Calculated properties

compound	space group	case	method	result
monoclinic NaNi$_{3}$O$_{6}$	#12	species: O2	r2SCAN+rVV10	ΔE for O$_{2}$ release 0.86 eV per molecule; first-step weight loss due to O$_{2}$ release 2.7 %
rhombohedral RbS$_{2}$Sc	#166	-	hybrid DFT (HSE06)	theoretical smallest direct gap 3.69 eV
rhombohedral Al$_{3}$O$_{6}$V	#146	-	r2SCAN+U	modulus of elasticity in shear 124 GPa; elastic modulus 320 GPa
tetragonal BaBe$_{4}$F$_{10}$	#82	-	r2SCAN+rVV10	E$_{form}$ -3.6 eV atom⁻¹